DFT results

At the r2SCAN level, SrCa3MgIn3 (space group R-3m) (R-3m order with 50% unlike pairs) shows a volume of 30.0 Å³/atom.

At the r²SCAN+SOC level, PtTi2SiGe (space group I4/m, #87) shows a computed band gap of 0.00 eV.

At the WC level, Pb2CSn (space group Ama2, #40) (biaxially strained by +0.5% in the (001) plane) shows a density of states within about 0.2 eV of the Fermi level of 0.330 states/eV per atom.

According to HSE06+BSE, CrSCl (space group P3m1) (at 2 GPa) has a binding energy of the lowest direct exciton of 0.959 eV and an energy of the lowest bright exciton of 2.685 eV.

According to LDA, TiMo2WSe8 (space group P3m1, #156) ([11-20] axis strained by +3.6%, remaining dimensions unchanged) has a computed band gap of 0.00 eV.

At the SOGGA level, Al3NiMn2 (space group P4/mmm, #123) shows a density of states within about 0.2 eV of the Fermi level of 0.496 states/eV per atom, a spin polarisation near the Fermi level of -29.65 %, a largest spin moment on one atom of 2.139 μB, a magnetocrystalline anisotropy (positive for an easy axis) of 0.118 meV/atom, a magnetocrystalline anisotropy per volume (positive for an easy axis) of 1.539 MJ/m³ and an orbital moment of the most magnetic element of 0.029 μB.

According to MVS, Np3Se4 (space group I-43d, #220) (+2.4% strain applied along the [001] axis) has a density of states within about 0.4 eV of the Fermi level of 0.563 states/eV per atom, a spin polarisation near the Fermi level of 56.06 % and a largest spin moment on one atom of 4.124 μB.

At the vdW-DF2 level, monoclinic zirconium(IV) oxide (space group P21/c, #14) (+4.5% shear deformation between [100] and [010]) shows an energy relative to the unstrained cell of 8.464 meV/atom and a shear stress of 4.632 GPa.

According to r2SCAN, Zn2Rh4HfSi (space group P4/mmm, #123) has a volume of 13.9 Å³/atom.

At the r²SCAN+rVV10 level, HfZr3Mo2Ge4 (space group Amm2) shows a density of states within about 0.2 eV of the Fermi level of 0.293 states/eV per atom.

According to HSE12s, CrVB4 (space group Pmma, #51) (at the lattice parameters of VWB4) has a density of states within about 0.4 eV of the Fermi level of 0.189 states/eV per atom, a spin polarisation near the Fermi level of 31.24 % and a largest spin moment on one atom of 2.791 μB.

At the r2SCAN level, MnRuSr2O6 (space group I4/m, #87) (remark: not the ground state; doubtful: the run may have ended in a false, metastable or unconverged electronic or spin state) shows a lattice constant a of 5.441 Å, a lattice constant c of 7.840 Å, a density of 6.114 g/cm³ and a mean distance to the nearest neighbour of 2.049 Å.